DFT results

| Formula | Symmetry | System | Method | Remark | Result |
|---|---|---|---|---|---|
| MoRh₅Ga₄ | #123 | - | DFT-r2SCAN | - | a-axis lattice constant 2.900 Å; unit cell dimension c 16.30 Å; density ρ 10.77 g/cm3; average nearest-neighbour interatomic distance 2.600 Å; minimum nearest-neighbour distance 2.582 Å |
| Ti₆C₅ | #12 | (110) surface, t_film = 4.4 Å | vdW-DF3-opt1 | - | work function 3.07 eV |
| SrGa₂B₂O₇ | #63 | neutral vacancy on the Ga sublattice (VGa), 48-atom cell, chemical potentials of the pure elements | DFT-PBEsol | - | defect formation enthalpy ΔHf 10.21 eV |
| Zr₄SnPN₂ | #187 | (112̄0) surface, t_film = 5.0 Å | HSE12s | - | calculated electronic band gap 0.00 eV |
| Ti₄InSbN₂ | #187 | (112̄0) surface, t_film = 4.7 Å | DFT-HSE06 | - | calculated electronic band gap 0.00 eV |
| NbAl2 | P2/m | - | MS-PBEl | - | density of states within about 0.4 eV of the Fermi energy 0.410 states/eV per atom |
| rock-salt PbSe | #225 | substitutional Mo on the Pb site (MoPb), 1 in every 16 substituted | DFT-PBEsol | doubtful | ΔE_sub 2.49 eV |
| half-Heusler TaIrGe | - | substitutional Ru on the Ir site (RuIr), 1 in every 8 substituted | DFT (LDA) | doubtful: it includes the strain energy of another functional's geometry | ΔE_sub 1.28 eV |